{"compound": "bare (0001) face of ruthenium", "system": "reaction HfCl4 → HfCl3* + Cl* at a full inhibitor layer of p-toluidine (bound by toluidine → C7H8N* + ½ H2; 1.9 per nm²), slab cell with a surface area of 1.57 nm²", "method": "rev-vdW-DF2//r²SCAN+rVV10", "remark": "not checked against measurements; an unconfirmed saddle; the inhibitors move aside, over an unknown barrier; the top may be a constrained point on the way into the layer", "apparent barrier (transition state vs. separated reactants) [eV]": -0.82, "E_TS − E_IS, with the adsorbed state as initial state (IS) [eV]": 0.06, "transition-state energy difference between the inhibited and uninhibited surfaces (inhibited − uninhibited, each at its best site) [eV]": 1.51}
{"compound": "a-HfO2 slab with 6.7 surface OH per nm²", "system": "reaction O-H* + HfCp(NMe2)3 → O-Hf(C5H5)(NMe2)2* + HNMe2 (HfCp(NMe2)3 = (cyclopentadienyl)tris(dimethylamido)hafnium) at a full inhibitor layer of 1,2,4-triazole (bound by triazole + OH* → C2H2N3* + H2O; 4.2 per nm²), slab cell with a surface area of 1.19 nm²", "method": "HSE06-D3(BJ)//r²SCAN+rVV10", "remark": "not checked against measurements; a surface atom is drawn up, over an unknown barrier; from a constrained structure, not a true saddle; one patch of a glass that a learned potential made", "apparent barrier (transition state vs. separated reactants) [eV]": 1.62, "E_TS − E_IS, with the adsorbed state as initial state (IS) [eV]": 2.58, "transition-state energy difference between the inhibited and uninhibited surfaces (inhibited − uninhibited, each at its best site) [eV]": 3.37}
{"compound": "amorphous SiO2 with 4.1 OH per nm²", "system": "reaction O-H* + Ru(tmm)(CO)3 → O-Ru(CO)3(tmm·H)* (Ru(tmm)(CO)3 = tricarbonyl(trimethylenemethane)ruthenium) at a full inhibitor layer of (dimethylamino)dimethyl(octyl)silane (bound by SiMe2(nOct)(NMe2) + H* → SiC10H23* + C2H7N; 2.8 per nm²), 1.45 nm² cell", "method": "r²SCAN+rVV10", "remark": "not checked against measurements; from a constrained structure, not a true saddle; one patch of a glass that a learned potential made; the slab has a lower form", "apparent barrier (transition state vs. separated reactants) [eV]": 3.37, "E_TS − E_IS, with the adsorbed state as initial state (IS) [eV]": 4.12, "transition-state energy difference between the inhibited and uninhibited surfaces (inhibited − uninhibited, each at its best site) [eV]": 3.20}
{"compound": "bare (111) face of copper", "system": "reaction [C3H7O]* + Ru(EtCp)2 → EtCp* + [C3H7O]Ru(EtCp) (Ru(EtCp)2 = bis(ethylcyclopentadienyl)ruthenium) at a full inhibitor layer of isopropanol (bound by iPrOH → C3H7O* + ½ H2; 3.4 per nm²), slab cell with a surface area of 1.48 nm²", "method": "optB88-vdW//r²SCAN+rVV10", "remark": "not checked against measurements; a lower path may exist; an inhibitor lifts off the surface, over an unknown barrier; from a constrained structure, not a true saddle; includes a rearrangement of the surface; the products lie above the transition state; the top may be a constrained point on the way into the layer", "apparent barrier (transition state vs. separated reactants) [eV]": 1.40}
{"compound": "bare (0001) face of cobalt", "system": "reaction Ru(tmm)(CO)3 → Ru(tmm)(CO)2* + CO* (Ru(tmm)(CO)3 = tricarbonyl(trimethylenemethane)ruthenium) at a full inhibitor layer of butylphosphonic acid (bound by BuPO3H2 → PC4H10O3* + ½ H2; 5.4 per nm²), less one molecule per cell,, slab cell with a surface area of 1.47 nm²", "method": "rev-vdW-DF2//r²SCAN+rVV10", "remark": "not checked against measurements; the inhibitors move aside, over an unknown barrier; the top may be a constrained point on the way into the layer", "apparent barrier (transition state vs. separated reactants) [eV]": 4.19, "transition-state energy difference between the inhibited and uninhibited surfaces (inhibited − uninhibited, each at its best site) [eV]": 6.59}
{"compound": "bare TiN(100)", "system": "reaction InMe3 → C3H8In* + H* (by C-H scission, on the surface's metal atoms; InMe3 = trimethylindium) at a full inhibitor layer of butanethiol (bound by BuSH → C4H9S* + ½ H2; 5.6 per nm²), less one molecule per cell,, 1.78 nm² cell", "method": "optB88-vdW//r²SCAN+rVV10", "remark": "not checked against measurements; from a constrained structure, not a true saddle; the reference layer relaxed to a lower form", "apparent barrier (transition state vs. separated reactants) [eV]": 2.13, "transition-state energy difference between the inhibited and uninhibited surfaces (inhibited − uninhibited, each at its best site) [eV]": 1.59}
{"compound": "amorphous Si3N4 surface with 4.3 F atoms and 4.3 NH groups per nm²", "system": "reaction N-H* + Ru(PhEt)(Et-chd) → N-Ru(PhEt)(Et-chd·H)* (Ru(PhEt)(Et-chd) = (1-ethyl-1,4-cyclohexadiene)(ethylbenzene)ruthenium), slab cell with a surface area of 1.16 nm²", "method": "rev-vdW-DF2//r²SCAN+rVV10", "remark": "r2SCAN+rVV10 missed its lab check on barriers; a lower path may exist; its edge-sharing tetrahedra may be unusually reactive; one patch of a glass that a learned potential made; the saddle may be that of another motion; the slab has a lower form", "apparent barrier (transition state vs. separated reactants) [eV]": 0.79}
{"compound": "amorphous Al2O3 with 7.2 OH per nm²", "system": "reaction O-H* + ZnEt2 → O-ZnEt* + C2H6 (ZnEt2 = diethylzinc) at a full inhibitor layer of aniline (bound by aniline + OH* → C6H6N* + H2O; 4.5 per nm²), 1.11 nm² cell", "method": "ωB97M-V//r²SCAN+rVV10", "remark": "not checked against measurements; one patch of a glass that a learned potential made; the slab has a lower form", "apparent barrier (transition state vs. separated reactants) [eV]": 1.37, "E_TS − E_IS, with the adsorbed state as initial state (IS) [eV]": 1.91, "transition-state energy difference between the inhibited and uninhibited surfaces (inhibited − uninhibited, each at its best site) [eV]": 1.94, "ΔE_rxn (separated reactants → adsorbed products) [eV]": -1.35, "ΔE_r for non-interacting reactants going to non-interacting products [eV]": -1.10}
{"compound": "amorphous WO3 with 4.1 × 10¹⁴ OH/cm² (model of W native oxide)", "system": "reaction O-[C5H13O2Si]* + MoO2Cl2 → O-MoOCl2(O[C5H13O2Si])* at a full inhibitor layer of trimethoxy(propyl)silane (bound by Si(nPr)(OMe)3 + H* → SiC5H13O2* + CH4O; 2.0 per nm²), less one molecule per cell,, slab cell with a surface area of 1.46 nm²", "method": "ωB97M-V//r²SCAN+rVV10", "remark": "not checked against measurements; from a constrained structure, not a true saddle; one patch of a glass that a learned potential made", "apparent barrier (transition state vs. separated reactants) [eV]": 1.23, "E_TS − E_IS, with the adsorbed state as initial state (IS) [eV]": 1.88}
{"compound": "dimerized Si(100)-(2×1) slab bearing one NH2 per dimer along one side of the row and one H per dimer along the other", "system": "reaction Ru(tmm)(CO)3 → Ru(tmm)(CO)2* + CO (Ru(tmm)(CO)3 = tricarbonyl(trimethylenemethane)ruthenium) at a full inhibitor layer of butanethiol (bound by BuSH + NH2* → C4H9S* + NH3; 3.4 per nm²), less one molecule per cell,, slab cell with a surface area of 1.18 nm²", "method": "optB88-vdW//r²SCAN+rVV10", "remark": "not checked against measurements; an unconfirmed saddle", "apparent barrier (transition state vs. separated reactants) [eV]": 0.96, "E_TS − E_IS, with the adsorbed state as initial state (IS) [eV]": 1.78, "transition-state energy difference between the inhibited and uninhibited surfaces (inhibited − uninhibited, each at its best site) [eV]": -0.03}
{"compound": "bare Ir(111)", "system": "reaction Hf(NMe2)4 → C8H23HfN4* + H* (by C-H scission; Hf(NMe2)4 = tetrakis(dimethylamido)hafnium) at a full inhibitor layer of (dimethylamino)trimethylsilane (bound by SiMe3(NMe2) → SiC5H14N* + ½ H2; 1.9 per nm²), less one molecule per cell,, 1.59 nm² cell", "method": "r²SCAN+rVV10", "remark": "not checked against measurements", "apparent barrier (transition state vs. separated reactants) [eV]": -2.25, "E_TS − E_IS, with the adsorbed state as initial state (IS) [eV]": 0.80, "transition-state energy difference between the inhibited and uninhibited surfaces (inhibited − uninhibited, each at its best site) [eV]": 1.22, "ΔE_rxn (separated reactants → adsorbed products) [eV]": -2.91}
{"compound": "bare (110) face of tungsten", "system": "reaction Si2Cl6 → Si(SiCl3)Cl2* + Cl* at a full inhibitor layer of butanethiol (bound by BuSH → C4H9S* + ½ H2; 6.1 per nm²), slab cell with a surface area of 1.48 nm²", "method": "r²SCAN+rVV10", "remark": "not checked against measurements; from a constrained structure, not a true saddle; the inhibitors move aside, over an unknown barrier", "apparent barrier (transition state vs. separated reactants) [eV]": 2.61, "E_TS − E_IS, with the adsorbed state as initial state (IS) [eV]": 2.94, "transition-state energy difference between the inhibited and uninhibited surfaces (inhibited − uninhibited, each at its best site) [eV]": 3.36}